DFT results

Within transition-state theory on r2SCAN+rVV10, WF6 adsorbed on amorphous HfO2 with 6.7 OH/nm² (supercell area 1.19 nm², p_gas = 10 Pa) (remark: not checked against measurements; includes a rearrangement of the surface; one patch of a glass that a learned potential made) is found to have a log10 of the equilibrium site occupancy (fraction of sites) by the intact molecule at 250 °C, neglecting reactions of 0.0.
Within r2SCAN with HSE06 band edges + a polaron self-interaction correction, a F-for-O substitution (F_O) in polar orthorhombic ZrO2 (at the 4a Wyckoff position with 3 Zr + 1 O neighbours, average distance 2.23 Å) (remark: such peaks were too low in GaN; this method missed its lab check on levels) is found to have a PL band maximum ħω_max for radiative capture of a VBM hole in charge state 0 of 4.13 eV.
One impact of a neutral 25 eV Ar atom on Si(100)-(2×1), with one H on each dimer atom (incident along the normal, on a line that passes 1.92 Å from Si 1.2 Å below the top and 0.14 Å from Si 2.5 Å below the top, slab at 0 K) was studied in r2SCAN molecular dynamics (remark: one trajectory, not a mean), where its shortest distance reached between the projectile and any hydrogen atom equals 2.75 Å, its shortest distance reached between the projectile and any silicon atom equals 1.60 Å, its maximum recoil energy E_r,max of Si slab atoms equals 12.11 eV and its maximum recoil energy E_r,max of H slab atoms equals 0.16 eV.
Substitutional V on the Cu site at the (111) extrinsic stacking fault in Cu in Fm-3m was studied in r2SCAN meta-GGA (remark: not checked against measurements), where its segregation energy at the site closest to the fault plane (negative = bound) equals -0.002 eV and its E_seg at the most stable site near the fault, negative for binding equals -0.006 eV.
interstitial H inside the layer in free-standing monolayer 2H-WS2 was studied in HSE06 hybrid DFT, where its lowest-energy charge state for a mid-gap Fermi level equals 1 e, its most positive stable charge state equals 1 e and its lowest stable charge state equals 0.00 e.
the gas-phase dissociative ionization e⁻ + HfMeF2 → HfMeF⁺ + F + 2 e⁻ was studied in r2SCAN-D4//ωB97X-D3(BJ) (remark: not checked against measurements), where its thermodynamic energy threshold E_thr at 0 K equals 13.78 eV.
Within ωB97M-V//ωB97X-D3(BJ), the vapor-phase conversion of ZrCl4 and Si2H6 into ZrHCl3 and SiH3SiH2Cl by exchange of ligands (remark: not checked against measurements) is found to have an enthalpy change from reactants to products at 298 K of 108.9 kJ mol⁻¹, a Gibbs free energy change for the reaction at 100 °C and 1 bar of 97.9 kJ mol⁻¹, a Gibbs free energy change for the reaction at 200 °C and 1 bar of 94.8 kJ mol⁻¹, a Gibbs free energy change for the reaction at 300 °C and 1 bar of 91.8 kJ mol⁻¹ and a Gibbs free energy change for the reaction at 400 °C and 1 bar of 88.6 kJ mol⁻¹.
Interstitial Li in alpha-quartz SiO2 in P3221 (net spin 0 μB at charge +1 and 1 μB at charge 0) was studied in HSE06 + one-dimensional multiphonon theory (remark: one charge is never the lowest (negative U); from an extrapolated curve; other routes probably dominate; such values missed their lab check badly, and real capture can be far faster), where its σ_n (direct multiphonon, 300 K, q = +1) equals 3.2e-19 cm², its σ_n (direct multiphonon, 150 K, q = +1) equals 4.2e-24 cm², its σ_n (direct multiphonon, 450 K, q = +1) equals 3.2e-17 cm², its electron trapping coefficient at 300 K via direct multiphonon emission, trap charge state +1 prior to capture equals 5.3e-12 cm³/s and its E_a of the electron capture cross section around 300 K, defect initially in charge state +1 equals 0.34 eV.
Sn-for-Ta substitution in amorphous Cu50Ta50 (site-averaged) was studied in r2SCAN meta-GGA (remark: a learned potential made the glass), where its q_Bader(Sn) equals -0.35 e, its volume enclosed by the zero-flux surfaces around Sn equals 19.8 Å³, its magnetic moment of Sn equals 0.0 μ_B and its NN distance around Sn equals 2.58 Å.
Within RPBE on rescaled r2SCAN geometries, interstitial F in Ag in Fm-3m (most stable site, F next to 6 Ag, F taken from F2 gas) (remark: not checked against measurements) is found to have a solution energy E_sol excluding zero-point energy of -0.84 eV and a solution energy including r2SCAN zero-point energy of -0.82 eV.
a pair of neutral Sr and Xe atoms in vacuum (lowest state found, E(AB) − E(A) − E(B)) was studied in scalar-relativistic r2SCAN (remark: not checked against measurements), where its pair interaction energy at an interatomic distance of 0.35 Å equals 8083.8 eV, its pair interaction energy at an interatomic distance of 0.4 Å equals 5545.8 eV, its pair interaction energy at an interatomic distance of 0.45 Å equals 3958.6 eV, its pair interaction energy at an interatomic distance of 0.5 Å equals 2937.0 eV, its pair interaction energy at an interatomic distance of 0.6 Å equals 1716.3 eV and its pair interaction energy at an interatomic distance of 0.7 Å equals 1023.1 eV.
Within DLPNO-CCSD(T)/CBS//B3LYP-D4 plus ωB97M-V/SMD solvation, the breaking of the silicon-silicon bond in Si(OH)3-SiH3 (a molecular model of silicon) by the H2F3⁻ ion in water (with 3 extra explicit water molecules and 1 M etchant, via an associative route) (remark: this method missed its lab check) is found to have a largest free energy barrier at 25 °C measured from the reactants or any preceding minimum of 57.5 kJ mol⁻¹ and a log10(k_Eyring/s⁻¹) per bond at 25 °C with 1 mol/L etchant of 2.7.
One HF molecule in a-SiCN:H (39 at.% H, Si36N22C28H54) (most favorable site in one cell, center to nearest glass atom 2.23 Å before insertion, shortest contact after insertion 1.54 Å for H–N, no thermal motion) was studied in r2SCAN+rVV10 (remark: the glass is a bond-switching model; for the intact gas, which may also react with the glass), where its harmonic wavenumber ν̃ of the highest-frequency guest mode in a rigid glass matrix equals 2410 1/cm, its 2nd highest harmonic frequency from the guest-only partial Hessian equals 1070 1/cm, its 3rd highest guest harmonic frequency in the frozen-host approximation equals 1030 1/cm, its 4th highest guest harmonic frequency in the frozen-host approximation equals 240 1/cm, its 5th highest guest harmonic frequency in the frozen-host approximation equals 100 1/cm and its 6th highest guest harmonic frequency in the frozen-host approximation equals 90 1/cm.
the hydrolysis of the Si–C bond in Si(CH2SiH3)2(OH)-CH2SiH3 (a cluster model of SiC or SiCO) by water in aqueous solution (+3 explicit H2O, pure H2O, direct, no adduct) was studied in PBE0-D3(BJ)/SMD//B3LYP-D4 (remark: this method missed its lab check), where its free energy of the pre-reaction complex with respect to the isolated reactants at 25 °C equals 8.1 kJ mol⁻¹, its Gibbs energy of the transition state relative to the separated reactants (Si-O forms, Si-C breaks and H transfer, 25 °C) equals 178.7 kJ/mol and its Gibbs free energy of the product complex relative to the separated reactants at 25 °C equals -67.5 kJ mol⁻¹.
Within r2SCAN ΔSCF on r2SCAN+rVV10 geometries, a C atom (bonded to H and 2 C, and to Ta of the surface; C-C 1.44 to 1.52 Å, C-surface Ta 2.37 Å; one of 4 alike) of intact adsorbed aniline on distorted form of the adsorbate-free c-TaN(100) surface (surface concentration Γ = 0.65 nm⁻²) (remark: its lab check passed, but had no case like this; the thin slab distorts; the surface is metastable, as it has a lower form; the slab is probably too thin, so it may be 0.4 eV off) is found to have an E_B(C 1s) (E_F = 0, calibrated to one experimental line) of 284.40 eV.
Within HSE06 + Boltzmann transport with a constant mean free path, HfGa2 in I41/amd (r2SCAN structure) (remark: the same calculation in r2SCAN missed its lab check; a component's sign depends on the scattering that is assumed) is found to have a weak-field ordinary Hall coefficient at 295 K with the magnetic field along the a axis of 0.369 ×10⁻¹⁰ m³/C, a low-field ordinary Hall coefficient R_H at 295 K for B ∥ c of -0.975 ×10⁻¹⁰ m³/C and a direction-averaged initial slope dρ_H/dB of the ordinary Hall resistivity at 295 K (negative if electron-like) of -0.079 ×10⁻¹⁰ m³/C.
The reaction MoO2Cl2 → MoO2Cl* + Cl* at a full inhibitor layer of acetic acid (bound by AcOH → C2H3O2* + ½ H2; 6.8 per nm²), less one molecule per cell, on clean (0001) facet of Co (slab cell with a surface area of 1.47 nm²) was studied in optB88-vdW//r2SCAN+rVV10 (remark: not checked against measurements; the inhibitors move aside, over an unknown barrier), where its energy of the transition state with respect to the separated reactants equals -1.17 eV, its energy barrier with respect to the adsorbed state equals 0.21 eV and its energy of the adsorbed products relative to the separated reactants equals -1.42 eV.
Within r2SCAN meta-GGA, In2O3 (cubic, Ia-3) with a substitutional Tl content of 9.5×10²⁰/cm³ (3.12% of In lattice sites) (uncharged dopants in a regular array, each next to 6 oxygen atoms, r2SCAN lattice as before doping, point symmetry 2 at the dopant, SOC ignored) (remark: not checked against measurements; another form is close in energy, and other methods may prefer it) is found to have a doped-to-undoped conduction band velocity ratio at the filling level for one electron per dopant, corrected for supercell band folding of 0.99, an unfolded conduction band (CB) weight at the Fermi level for an electron density equal to the dopant density of 95 %, a Tl-derived fraction of the conduction band (CB) at the nominal Fermi level for one electron per impurity of 5.8 % and a conduction-band character from the original atom on the dopant site before substitution, at the one-electron-per-dopant Fermi level of 1.7 %.
Within ωB97M-V/SMD//B3LYP-D4 with 12 explicit outer waters, the water-solvated [Te(OH)6] complex (S = 0 state in an octahedral environment) is found to have a mean total intrinsic atomic orbital (IAO) charge of the outer-shell waters of 0.20 e.
Within r2SCAN+rVV10, SrHfO3 (perovskite) ((001)-oriented film under -1% biaxial strain, space group P21/m) (remark: not checked against measurements) is found to have an average bond length at the Sr sites of 2.668 Å, a d_min of Sr bonds of 2.489 Å, an ECoN(Sr) of 8.1, a maximum displacement of strontium atoms from their ideal sites of 0.16 Å, an average bond length at the Hf sites of 2.071 Å and a d_min of Hf bonds of 2.062 Å.
Within PBEsol ΔSCF on r2SCAN+rVV10 geometries, a Cl atom (in Cl4Mo; bonded to Mo, and to Mo of the surface; one of 2 alike) of the adsorbed product of the step MoCl5 → MoCl4* + Cl* on bare Mo(110) (coverage 0.89 per nm²) (remark: not checked against measurements; the product may have lower forms) is found to have a chemical shift of the chlorine 2p3/2 binding energy relative to chlorine bonded to hydrogen in HCl vapour, corrected by adding the work function of the adsorbate-free surface of -3.68 eV.
The reaction O-H* + Ru(tmm)(CO)3 → O-Ru(CO)3(tmm·H)* (Ru(tmm)(CO)3 = tricarbonyl(trimethylenemethane)ruthenium) at a full inhibitor layer of (dimethylamino)trimethylsilane (bound by SiMe3(NMe2) + H* → SiC3H9* + C2H7N; 2.7 per nm²), less one molecule per cell, on amorphous Al2O3 with 7.2 OH/nm² (supercell area 1.11 nm², p_gas = 10 Pa) was studied in transition-state theory on ωB97M-V//r2SCAN+rVV10 (remark: not checked against measurements; one patch of a glass that a learned potential made; the product can fall back, so it assumes a further step that takes 1 s; the slab has a lower form; with estimated vibrations), where its base-10 logarithm of the per-site net rate in s⁻¹ at 150 °C, assuming no competing reactions equals -9.4, its base-10 logarithm of the per-site net rate in s⁻¹ at 250 °C, assuming no competing reactions equals -8.6 and its base-10 logarithm of the per-site net rate in s⁻¹ at 350 °C, assuming no competing reactions equals -9.4.
An O atom (bonded to 1 H at 0.98 Å, 1 Zn at 2.09 Å and 2 In at 2.23 to 2.26 Å; bonded to the added H; 2.5 Å into the amorphous InGaZnO4 from the interface) at a Ga vacancy with added H (charge -2; 2.9 Å into the amorphous InGaZnO4 from the interface) in a stack of a-SiO2/a-InGaZnO4 stack was studied in r2SCAN ΔSCF on HSE06 geometries (remark: atoms' shifts narrowly missed their lab check; one small model of the interface; includes a wider rearrangement of the stack), where its O 1s binding energy shift with respect to the same atom without the defect equals 0.62 eV.
gaseous CF2Cl2⁻ (doublet, much stretched, anion of: dichlorodifluoromethane) was studied in ωB97X-D3(BJ), where its lowest spin population on an individual chlorine atom from Hirshfeld analysis equals 0.13 and its maximum Hirshfeld spin population ρ_s(Cl) equals 0.29.